CMg2Rh6 (Fm-3m)
functional: PET-OMat-S (machine-learned potential)
aggregate compressional wave velocity V_P: 5.955 km s⁻¹
isotropic aggregate V_S: 3.299 km s⁻¹
Debye temperature (elastic): 455.9 K

Ti2CoCu (P4mm)
functional: PBEsol
aggregate compressional wave velocity V_P: 5.776 km s⁻¹
isotropic aggregate V_S: 2.881 km s⁻¹
Debye temperature (elastic): 406.1 K

In3Ga5Al2P6As4 (C2)
functional: PET-OMAD-S (machine-learned potential)
aggregate compressional wave velocity V_P: 5.058 km s⁻¹
isotropic aggregate V_S: 2.792 km s⁻¹
Debye temperature (elastic): 327.1 K

BaCl4Eu3H4 (I4mm)
functional: PBEsol
aggregate compressional wave velocity V_P: 3.763 km s⁻¹
isotropic aggregate V_S: 2.147 km s⁻¹
Debye temperature (elastic): 267.6 K